DFT results

1. Mn-Fe-Pt-Ni compound MnFePtNi [No. 160]: MACE-MPA-0 (machine-learned potential) (remark: not the ground state) frequency of the lowest Γ-point optical mode (negative values denote imaginary frequencies) 70.26 1/cm
2. Ti2SiGe [No. 12]: PBEsol frequency of the lowest Γ-point optical mode (negative values denote imaginary frequencies) 100.0 1/cm
3. MgInAlO4 [R3m]: SevenNet-l3i5 (machine-learned potential) frequency of the lowest Γ-point optical mode (negative values denote imaginary frequencies) 115.4 1/cm
4. Ti-Ta-W compound TiTaW2 [No. 35]: PBE frequency of the lowest Γ-point optical mode (negative values denote imaginary frequencies) 72.66 1/cm
5. indium gallium aluminum arsenide In2Ga2AlAs5 [No. 160]: PBEsol frequency of the lowest Γ-point optical mode (negative values denote imaginary frequencies) 33.37 1/cm
6. Au-Cu-Sn compound AuCuSn2 [No. 164]: PET-OMat-S (machine-learned potential) frequency of the lowest Γ-point optical mode (negative values denote imaginary frequencies) 64.01 1/cm
7. Zr6CN5 [No. 12]: MACE-MPA-0 (machine-learned potential) frequency of the lowest Γ-point optical mode (negative values denote imaginary frequencies) 118.3 1/cm
8. LaPt2GeSi [No. 25]: PET-OMat-S (machine-learned potential) frequency of the lowest Γ-point optical mode (negative values denote imaginary frequencies) 42.60 1/cm